Computed values

| formula | symmetry | system | method | remark | kinetic energy of the primary knock-on atom at 436.98 fs [eV] | kinetic energy of the primary knock-on atom at 654.2 fs [eV] | kinetic energy of the primary knock-on atom at 977.69 fs [eV] |
|---|---|---|---|---|---|---|---|
| GaP | #216 | P primary knock-on atom (PKA), bonded to 4 Ga, 144-atom cell at 0 K, kicked along [-0.2 -1 -0.57], 29° from pointing at a bonded neighbour, on a line that passes 1.1 Å from the Ga atom 2.1 Å ahead, one trajectory after a recoil of 20.6 eV | r²SCAN molecular dynamics | may be off, as a trajectory didn't conserve energy well | 0.05 | 0.23 | 0.09 |